Computed values

r2SCAN meta-GGA run on hexagonal Al6Zn2Ni(10-10) surface [P-62m], thickness t = 17.9 Å (remark: doubtful: the k-mesh, or the interpolation on it, may be too coarse) finished: electronic density of states near the Fermi level (within about 0.2 eV) = 0.286 states/eV per atom
r2SCAN meta-GGA run on hexagonal NbCaB4 [P6/mmm] finished: electronic density of states near the Fermi level (within about 0.2 eV) = 0.312 states/eV per atom
DFT (PBEsol) run on cubic Ru6Hf2C(111) surface [Fm-3m], thickness t = 18.3 Å finished: electronic density of states near the Fermi level (within about 0.2 eV) = 1.097 states/eV per atom
DFT (PBEsol) run on rhombohedral PdMnS2 [R-3m] (remark: doubtful: it relaxed to a cell whose proportions differ from the given one's by over 8%) finished: electronic density of states near the Fermi level (within about 0.2 eV) = 0.569 states/eV per atom, Fermi-surface average of v_F = 3.051 10⁵ m/s, electron spin polarization in an energy window around E_F = 35.97 %, arithmetic mean of the Voigt and Reuss shear moduli = 43.90 GPa, Young's modulus E in the Hill approximation = 115.5 GPa, elastic modulus C11 = 121.9 GPa
DFT-LDA run on cubic AgAuMg2(110) surface [Fm-3m], thickness t = 13.9 Å finished: electronic density of states near the Fermi level (within about 0.2 eV) = 0.324 states/eV per atom
SG4 run on Ca3NiIn3Ge2 [P-62m] finished: electronic density of states near the Fermi level (within about 0.2 eV) = 0.283 states/eV per atom
r2SCAN meta-GGA run on SnNi2Y2, (010)-cut slab, with a thickness of about 11 Å finished: electronic density of states near the Fermi level (within about 0.2 eV) = 0.656 states/eV per atom
r2SCAN meta-GGA run on calcium digermanide, (11-20)-cut slab, thickness ~10 Å, Ba replacing the outermost Ca atoms finished: electronic density of states near the Fermi level (within about 0.2 eV) = 0.421 states/eV per atom
r2SCAN meta-GGA run on tetragonal RhMnSrGe2(100) surface [I-4m2], thickness t = 4.1 Å finished: electronic density of states near the Fermi level (within about 0.2 eV) = 0.634 states/eV per atom, electron spin polarization in an energy window around E_F = 1.01 %, maximum site-projected spin moment = 3.925 μB
r2SCAN meta-GGA run on titanium digermanide, (0001)-cut slab, thickness ~11 Å, Hf replacing the outermost Ti atoms finished: electronic density of states near the Fermi level (within about 0.2 eV) = 0.429 states/eV per atom
MS-B86bl run on Pd4Si [P4/nbm] finished: electronic density of states near the Fermi level (within about 0.2 eV) = 0.446 states/eV per atom
DFT (PBEsol) run on rhombohedral Al4NiRh2Ir [R-3m] finished: electronic density of states near the Fermi level (within about 0.2 eV) = 0.646 states/eV per atom
MVS run on rhombohedral NbZnF6 [R-3] finished: electronic density of states near the Fermi level (within about 0.2 eV) = 1.650 states/eV per atom
vdW-DF2 run on BaCuBiAs [P4/nmm], (100) surface, 10.9 Å film finished: electronic density of states near the Fermi level (within about 0.2 eV) = 0.757 states/eV per atom
EV93 run on hexagonal SnY2C(11-20) surface [P63/mmc], thickness t = 3.6 Å (remark: doubtful) finished: electronic density of states near the Fermi level (within about 0.2 eV) = 0.249 states/eV per atom
HISS run on hexagonal NiLaGe(11-20) surface [P63/mmc], thickness t = 8.2 Å finished: electronic density of states near the Fermi level (within about 0.2 eV) = 0.767 states/eV per atom
DFT (PBEsol) run on rhombohedral Ag2Au2Mg3 [R-3m] finished: electronic density of states near the Fermi level (within about 0.2 eV) = 0.285 states/eV per atom
MS0 run on hexagonal SnZr4C2Sb [P-6m2] finished: electronic density of states near the Fermi level (within about 0.2 eV) = 0.481 states/eV per atom
DFT (PBEsol) run on tetragonal AgAu4Mn(101) surface [P4/mmm], thickness t = 9.4 Å (remark: not the ground state; doubtful) finished: electronic density of states near the Fermi level (within about 0.2 eV) = 0.384 states/eV per atom, electron spin polarization in an energy window around E_F = -21.81 %
DFT (PBEsol) run on cubic Al2Y6N(111) surface [Fm-3m], thickness t = 21.9 Å finished: electronic density of states near the Fermi level (within about 0.2 eV) = 0.850 states/eV per atom
r2SCAN+SOC run on monoclinic Mo8W2Ta(001) surface [C2/m], thickness t = 17.8 Å finished: electronic density of states near the Fermi level (within about 0.2 eV) = 0.602 states/eV per atom
HSE06 hybrid DFT run on tetragonal Rh3Ir(100) surface [I4/mmm], thickness t = 3.8 Å finished: electronic density of states near the Fermi level (within about 0.2 eV) = 0.927 states/eV per atom
PBEsol+SOC run on neodymium monotelluride, (001)-cut slab, thickness ~10 Å, La replacing the outermost Nd atoms finished: electronic density of states near the Fermi level (within about 0.2 eV) = 1.643 states/eV per atom, maximum site-projected spin moment = 3.228 μB, max. abs. orbital moment on a single atom = 2.654 μB
HISS run on Sc3NiAl3Si2 [P-62m], (10-10) surface, 17.0 Å film finished: electronic density of states near the Fermi level (within about 0.2 eV) = 0.293 states/eV per atom
r2SCAN+SOC run on hexagonal SnPtSc(10-10) surface [P63mc], thickness t = 7.8 Å finished: electronic density of states near the Fermi level (within about 0.2 eV) = 0.730 states/eV per atom
r2SCAN+SOC run on tetragonal GaAg8 [I4/mmm] finished: electronic density of states near the Fermi level (within about 0.2 eV) = 0.260 states/eV per atom
DFT (PBEsol) run on Ag5SF4 [I4/m], (100) surface, 7.8 Å film finished: electronic density of states near the Fermi level (within about 0.2 eV) = 0.411 states/eV per atom
DFT (PBEsol) run on Ga2Ag2MgSr, (10-10)-cut slab, thickness ~12 Å, Hg replacing the outermost Ag atoms (remark: doubtful) finished: electronic density of states near the Fermi level (within about 0.2 eV) = 0.395 states/eV per atom
HSE06 hybrid DFT run on HfZrN [P3m1], (11-20) surface, 4.8 Å film finished: electronic density of states near the Fermi level (within about 0.2 eV) = 0.643 states/eV per atom
r2SCAN meta-GGA run on rhombohedral Hf2CSn(11-20) surface [R3m], thickness t = 9.9 Å finished: electronic density of states near the Fermi level (within about 0.2 eV) = 0.519 states/eV per atom
r2SCAN-L run on hexagonal Ga3NiIr2Ti3 [P-62m] finished: electronic density of states near the Fermi level (within about 0.2 eV) = 0.276 states/eV per atom
r2SCAN meta-GGA run on tetragonal Zn4Pt2Sr(100) surface [P42/mnm], thickness t = 11.5 Å finished: electronic density of states near the Fermi level (within about 0.2 eV) = 0.316 states/eV per atom